Calculated properties

compound	symmetry	system	theory	remark	result
SiH3I/CoSi2(110) with mixed Co/Si termination	-	-	RPBE//rev-vdW-DF2	the same calculation in rev-vdW-DF2 missed its lab check on binding energies	G_ads (harmonic), 10 Pa, 200 °C 0.69 eV; G_ads (harmonic), 10 Pa, 300 °C 0.95 eV; G_ads (harmonic), 10 Pa, 400 °C 1.20 eV
amorphous oxide of In and Ga in the atomic ratio 2:1	-	In atom (bonded to 5 O at 2.07 to 2.53 Å), defect-free, quenched sample 4	LAK on r2SCAN geometries	such values missed their lab check, which had only other elements; a learned potential made the glass	C_Q(¹¹⁵In) 141 MHz
reaction Ni(tmeda)Cl2* + AlCl3* → Ni(tmeda)Cl* + AlCl4* on Al-terminated NiAl(100)	-	tmeda: tetramethylethylenediamine	r2SCAN+rVV10//rev-vdW-DF2	this method puts whole depositions too far uphill	ΔrE for separately adsorbed species 0.15 eV
InGaZnO4 (amorphous)	-	In atom (neighbours O at 2.07, 2.08, 2.08, 2.16 and 2.17 Å; nearest metal Ga at 3.05 Å; 2.6 Å from the defect) at an O vacancy holding one H (charge 0; as H on metal; the missing O was bonded to 3 In and 1 Zn; nearest metals Zn at 1.8 Å, In at 2.2 Å, In at 2.4 Å, In at 2.6 Å and Zn at 3.0 Å)	r²SCAN	not checked against measurements; a learned potential made the glass; it may ionize in a larger cell; this method's Ga and In couplings were 30 to 70% too small in two measured radicals; the isotropic part lacks core polarization; this form is never the stable one in HSE06	A_iso(¹¹⁵In) 184 MHz; principal hyperfine parameter Aii of ¹¹⁵In (smallest in magnitude) 180 MHz; ¹¹⁵In HFCC (intermediate-magnitude principal component) 181 MHz; principal ¹¹⁵In hyperfine coupling constant of greatest magnitude 191 MHz
Ge–F bond-breaking reaction of Ge(OH)3-F with HF in water	-	3 further explicit waters, etchant at 1 mol/L, an alternative to the lowest path found, associative path	DLPNO-CCSD(T)/CBS//B3LYP-D4 plus ωB97M-V/SMD solvation	this method missed its lab check	Gibbs energy of activation at 25 °C taken as the largest increase from the reactants or any preceding minimum 50.3 kJ mol⁻¹
β-gallium oxide	C2/m	S–vacancy defect pair (SO–VGa), on the Ga site with 4 O neighbours at a mean 1.84 Å and the O site with 3 Ga neighbours at a mean 1.87 Å, net spin 1 μB at charge 0 and 0 μB at charge -1	HSE	the same atoms are lower as another defect	total mass-weighted distortion ΔQ (0/-1) 3.38 amu^½ Å; max. atomic displacement, 0/-1 0.28 Å
TiO2 in the rutile structure with Al on 2 of the Ti sites and 1 O site left vacant in 8 formula units	-	lowest arrangement found, (101) film strained 50% of the way to the lattice of MoO2, space group P1, the ideal rutile cell's axes	DFT-LDA	not checked against measurements; the film keeps a shear from its dopants' order; undoped rutile TiO2 comes out much too soft; includes local shifts around the defects	P_ion (formal charges) 15.0 μC/cm²
reaction SiH3Cl* → SiH2Cl* + H* on Ni/Si-terminated NiSi(111) precovered with 1.9 (Cp) per nm²	-	1.54 nm² cell	optB88-vdW//rev-vdW-DF2	the same calculation in rev-vdW-DF2 missed its lab check on clean surfaces' barriers; an adsorbed state may be short-lived; the surface itself rearranges	intrinsic activation energy of the surface step, from the adsorbed reactant 0.27 eV
AlCp adsorbed on Al-terminated Ni2Al3(10-11)	-	-	rev-vdW-DF2	this method missed its lab check	formation energy (against AlCp(g)) -1.69 eV; ΔEf (vs. Al(s), CH4(g), H2(g)) 5.03 eV
SrTiO3 in the perovskite structure with 2 Ca and 2 Zr substituting for Sr and Ti, respectively, per 8 f.u.	-	one quasi-random cell, stress-free, space group P1, pseudocubic axes a ≤ b ≤ c	PBEsol on r2SCAN+rVV10 geometries	not checked against measurements	mean Ti Born charge Z* parallel to a 6.50 e; ⟨Z*bb⟩ of Ti 6.51 e; avg. Ti Born effective charge (BEC, cc component) 5.90 e; mean Zr Born charge Z* parallel to a 6.49 e; ⟨Z*bb⟩ of Zr 6.48 e; avg. Zr Born effective charge (BEC, cc component) 5.95 e
otherwise H-covered diamond(111)	-	reaction BH2* → BH* + H* (decomposition of an adsorbed fragment; the group's H moves to a surface C atom that is two bonds from its site) at two neighbouring top atoms (C-BH2 and bare C), 0.88 nm² cell	HSE06-D3(BJ)//r2SCAN+rVV10 with a ωB97M-V cluster correction	not checked against measurements	energy of reaction 0.11 eV
reaction 4 Ru(Me-amd)2(CO)2(g) + 3 SiCl4(g) + 10 H2(g) → Ru4Si3(s) + 8 CH3NCCH2(g) + 4 C2H4(g) + 8 CO(g) + 12 HCl(g) + 8 NH3(g)	-	Me-amd: N,N'-dimethylacetamidinate	CCSD(T) with measured sublimation enthalpies and rev-vdW-DF2's formation energy of the solid	-	enthalpy change of the reaction at 298 K 20.76 eV
amorphous indium gallium zinc oxide with an atomic ratio of In:Ga:Zn = 3:2:1	-	Ga atom (bonded to 4 O; 3.26 Å from the defect) at an O vacancy holding one H (charge +1; as H on metal; the missing O was bonded to 4 In; nearest metals In at 2.0 Å, In at 2.2 Å, In at 2.2 Å, In at 2.3 Å and Ga at 3.3 Å)	r²SCAN	such values missed their lab check; a learned potential made the glass	C_Q(⁷¹Ga) -18.6 MHz; EFG tensor asymmetry 0.89
reaction of adsorbed H2O with adsorbed O to form 2 adsorbed OH on the Al/Ru-terminated (110) surface of RuAl	-	-	harmonic transition-state theory on rev-vdW-DF2	this method missed its lab check on barriers	log10 of the forward rate constant in s⁻¹ at 200 °C, per site at unit coverages 9.6; log10 of the forward rate constant in s⁻¹ at 300 °C, per site at unit coverages 9.9; log10 of the forward rate constant in s⁻¹ at 400 °C, per site at unit coverages 10.2; log₁₀(k_−1/s⁻¹), reverse step, per site with θ = 1 for each reacting adsorbate, T = 300 °C 7.6
product adduct in the gas-phase ligand-exchange reaction of NbH3F2 with SiH4 to give NbH4F and SiH3F	-	singlet	ωB97X-D3(BJ)	-	Nb–F distance (bond broken in the reaction) 3.77 Å; Mayer bond order (MBO) of the Nb–F bond cleaved during the reaction 0.02; Si–H distance (bond broken in the reaction) 1.81 Å; Mayer bond order (MBO) of the Si–H bond cleaved during the reaction 0.37; Nb–H distance (bond formed in the reaction) 1.80 Å; Nb-H Mayer bond order (bond formed by the reaction) 0.57
the reaction TaF* → Ta* + F* on Al-terminated Al3Ta(110) precovered with 8.6 F per nm²	-	1.4 nm² cell	optB88-vdW//rev-vdW-DF2	the same calculation in rev-vdW-DF2 missed its lab check on clean surfaces' barriers; the barrier may be too high, as the path starts above the reactants' lowest state; the saddle has no imaginary mode on a rigid slab; the surface itself rearranges; the layer rearranges into a higher form than its reference, and a lower one may exist	TS energy shift, covered minus clean surface, gas-referenced 1.49 eV